Relaxed structures from a DFT study of the gas-phase oxidative addition Ru(Me-amd)2(CO) + SiH2Cl2 → Ru(Me-amd)2(SiH2Cl)Cl(CO); Me-amd: N,N'-dimethylacetamidinate

They can include metastable forms and fragments. Learned potentials proposed many of the starting structures.

A free molecule (9 C, 2 Cl, 20 H, 4 N, 1 O, 1 Ru and 1 Si atoms, singlet), relaxed in ωB97X-D3(BJ):
38
pbc="F F F"
Ru -0.3 -0.777 -0.302
C 2.939 -0.44 -0.941
H 3.607 0.31 -0.487
H 3.518 -1.362 -1.123
H 2.611 -0.048 -1.914
N 1.783 -0.694 -0.112
C 1.705 -0.412 1.181
C 2.846 0.072 2.029
H 3.773 -0.454 1.765
H 3.004 1.152 1.874
H 2.639 -0.095 3.093
N 0.461 -0.582 1.581
C -0.15 -0.132 2.802
H -0.582 0.877 2.681
H 0.573 -0.107 3.633
H -0.964 -0.817 3.081
C 0.46 2.347 -0.912
H 0.069 3.362 -0.733
H 1.458 2.29 -0.452
H 0.58 2.208 -2.002
N -0.385 1.33 -0.339
C -1.707 1.318 -0.4
C -2.573 2.457 -0.852
H -2.763 2.352 -1.933
H -2.084 3.424 -0.679
H -3.54 2.45 -0.332
N -2.157 0.111 -0.069
C -3.491 -0.366 -0.344
H -3.712 -1.227 0.304
H -4.249 0.407 -0.139
H -3.596 -0.69 -1.394
C -0.979 -2.398 0.287
O -1.508 -3.288 0.777
Cl -0.812 -0.676 -2.662
Si 0.593 -2.53 -1.662
H -0.399 -3.455 -2.239
H 1.609 -2.077 -2.62
Cl 1.72 -3.84 -0.448

The reactants' complex (9 C, 2 Cl, 20 H, 4 N, 1 O, 1 Ru and 1 Si atoms, singlet), relaxed in ωB97X-D3(BJ):
38
pbc="F F F"
Ru -0.029 0.014 -1.056
C 0.333 1.912 1.656
H 0.966 1.949 2.556
H 0.347 2.904 1.176
H -0.704 1.705 1.965
N 0.749 0.913 0.708
C 1.81 0.181 0.738
C 2.847 0.075 1.813
H 2.676 0.798 2.62
H 3.838 0.26 1.373
H 2.847 -0.938 2.243
N 1.906 -0.544 -0.432
C 2.51 -1.864 -0.424
H 3.562 -1.828 -0.095
H 2.495 -2.26 -1.448
H 1.953 -2.563 0.223
C -2.802 1.719 -1.296
H -3.879 1.557 -1.129
H -2.65 1.866 -2.376
H -2.512 2.658 -0.791
N -2.006 0.605 -0.853
C -2.281 -0.266 0.102
C -3.515 -0.259 0.965
H -3.264 0.089 1.98
H -3.93 -1.274 1.052
H -4.289 0.402 0.558
N -1.285 -1.136 0.225
C -1.108 -2.021 1.344
H -0.555 -2.918 1.024
H -2.067 -2.363 1.77
H -0.528 -1.549 2.162
C -0.456 -0.996 -2.559
O -0.746 -1.638 -3.462
Cl 1.562 1.422 -4.133
Si 1.932 0.571 -2.22
H 2.715 -0.571 -2.727
H 0.38 1.359 -1.844
Cl 3.177 2.027 -1.409
